Calculated properties

We ran HSE06 ΔSCF on r²SCAN+rVV10 geometries on a C atom (bonded to 3 H and Si; one of 3 alike) of intact adsorbed SiMe3Cl on HfO2(-111) (monoclinic, hydroxylated, 2.3 terminal OH nm⁻² + 2.3 bridging OH nm⁻²) (surface concentration Γ = 0.76 nm⁻²) (remark: not checked against measurements; at best metastable, as a reacted form is lower) and found that its core-level C 1s binding-energy shift (relative to C bonded to 3 H and Si in gaseous SiMe3Cl) is -0.60 eV.

We ran RPBE ΔSCF on r²SCAN+rVV10 geometries on a surface Cu atom (bonded to 9 Cu, and to Ti of the adsorbate; level with the adsorbate-free surface's top heavy atom; one of 3 alike) beside the adsorbed product of the step Ti(NMe2)4 → Ti(NMe2)3* + NMe2* on bare (111)-oriented copper surface (surface concentration Γ = 1.14 nm⁻²) (remark: its lab check passed, but had no case like this; the product may have lower forms) and found that its core-level Cu 2p3/2 binding energy (from the Fermi level, calibrated to one measured line) is 932.65 eV and its core-level Cu 2p3/2 binding-energy shift (relative to the substrate's own line) is -0.16 eV.

We ran r²SCAN on tellurium on an iridium site at a coherent twin boundary (CTB) on (111) in Ir in Fm-3m (remark: this method missed its lab check) and found that its change in the fault energy per 1% of sites (estimated for a dilute random solution) is -6.6 mJ/m².

When Fe on Al's site in wurtzite AlN in P63mc (charge +1, 4 unpaired electrons, no free-carrier scattering, 1e20 defects/cm³, averaged over directions) is calculated with HSE06 (partly with r²SCAN force constants) + T-matrix and Boltzmann transport (remark: the same calculation in r2SCAN missed its lab check on dopants that give free carriers; the defect's scattering is probably a little low; leaves out scattering by the defect's spin or reorientation), the lattice thermal conductivity at 300 K (free paths limited by boundaries to 20 nm) is 27.9 W/(m K), the lattice thermal conductivity at 300 K (free paths limited by boundaries to 100 nm) is 56.6 W/(m K) and the lattice thermal conductivity at 300 K (free paths limited by boundaries to 1000 nm) is 97.3 W/(m K).